Within rev-vdW-DF2, the reaction AlH3(N(CH3)3)* → AlH3* + N(CH3)3* on Al-terminated γ-TiAl(110) precovered with 6.6 I per nm² (1.37 nm² cell) (remark: this method missed its lab check on clean surfaces' barriers; the surface itself rearranges; the layer rearranges into a higher form than its reference, and a lower one may exist; may include a further rebuilding of the surface; any barrier to entering the layer is left out; no saddle, and the path may rise further) is found to have a top of the proposed energy profile, with the gas-phase reactant as the zero of energy of 0.08 eV.

the reaction Si2H6* → SiH3SiH2* + H* on Ni/Si-terminated NiSi(111) precovered with 1.3 iPr-amd per nm² (1.54 nm² cell, iPr-amd: N,N'-diisopropylacetamidinate) was studied in RPBE//rev-vdW-DF2 (remark: the layer rearranges into a higher form than its reference, and a lower one may exist; the barrier may be far too high, as the top wasn't joined to the reactant; any barrier to entering the layer is left out; no saddle, as the path falls straight to the products), where its top of the proposed energy profile, with the gas-phase reactant as the zero of energy equals 1.06 eV.

O3* → O2* + O* on Ru(10-15) precovered with 8.9 O/nm² (slab cell with a surface area of 1.35 nm²) was studied in optB88-vdW//rev-vdW-DF2 (remark: the same calculation in rev-vdW-DF2 missed its lab check on clean surfaces' barriers; the layer rearranges into a higher form than its reference, and a lower one may exist; the search may have missed a lower arrangement of the layer; the barrier may be far too high, as the top wasn't joined to the reactant; any barrier to entering the layer is left out; no saddle, as the path falls straight to the products), where its top of the proposed energy profile, with the gas-phase reactant as the zero of energy equals -2.41 eV.

H loss from Si2H6* to give SiH3SiH2* and H* on the Si-terminated (10-12) facet of NbSi2 already carrying 5.2 I adatoms per nm² (slab cell with a surface area of 1.53 nm²) was studied in rev-vdW-DF2 (remark: this method missed its lab check on clean surfaces' barriers; the layer rearranges into a higher form than its reference, and a lower one may exist; any barrier to entering the layer is left out; no saddle, as the path falls straight to the products; the top lies below the separated reactants or products), where its top of the proposed energy profile, with the gas-phase reactant as the zero of energy equals -0.47 eV.

Within r2SCAN+rVV10//rev-vdW-DF2, Al(C2H5)3* → Al(C2H5)2* + C2H5* on Ti-precovered, Al-terminated Al3Ti(110) (17.9 Ti/nm²) (slab cell with a surface area of 1.4 nm²) (remark: the same calculation in rev-vdW-DF2 missed its lab check on clean surfaces' barriers; the program warned about an electronic state; no saddle, and the path may rise further) is found to have a top of the proposed energy profile, with the gas-phase reactant as the zero of energy of -4.05 eV.

the reaction H2* → 2 H* on Rh(111) precovered with 2.5 MeCp per nm² (slab cell with a surface area of 1.57 nm²) was studied in rev-vdW-DF2 (remark: this method missed its lab check on clean surfaces' barriers; any barrier to entering the layer is left out; no saddle, as the path falls straight to the products), where its top of the proposed energy profile, with the gas-phase reactant as the zero of energy equals -0.03 eV.

the reaction MoCp2Cl2* → MoCpCl2* + (Cp)* on Mo(110) precovered with 9.1 CO per nm² (slab cell with a surface area of 1.75 nm²) was studied in r2SCAN+rVV10//rev-vdW-DF2 (remark: the same calculation in rev-vdW-DF2 missed its lab check on clean surfaces' barriers; the barrier may be far too high, as the path may not begin at the reactant's lowest pose; any barrier to entering the layer is left out; no saddle, and the path may rise further), where its top of the proposed energy profile, with the gas-phase reactant as the zero of energy equals -1.28 eV.

the reaction SiH3N(CH3)2* → N(CH3)2* + SiH3* on Si-terminated C54-TiSi2(111) precovered with 8.8 CH3 per nm² (1.36 nm² cell) was studied in r2SCAN+rVV10//rev-vdW-DF2 (remark: the same calculation in rev-vdW-DF2 missed its lab check on clean surfaces' barriers; the barrier may be far too high, as the path may not begin at the reactant's lowest pose; the surface itself rearranges; the layer rearranges into a higher form than its reference, and a lower one may exist; may include a further rebuilding of the surface; the barrier may be far too high, as the top wasn't joined to the reactant; no saddle, as the path falls straight to the products), where its top of the proposed energy profile, with the gas-phase reactant as the zero of energy equals 1.78 eV.

the reaction Ir(CH2CHCH2)3* → Ir(CH2CHCH2)2* + CH2CHCH2* on Ir(111) precovered with 5.6 NH per nm² (1.61 nm² cell) was studied in rev-vdW-DF2 (remark: this method missed its lab check on clean surfaces' barriers; the layer has a lower arrangement that the search missed; the search may have missed a lower arrangement of the layer; any barrier to entering the layer is left out; no saddle, and the path may rise further), where its top of the proposed energy profile, with the gas-phase reactant as the zero of energy equals -0.02 eV.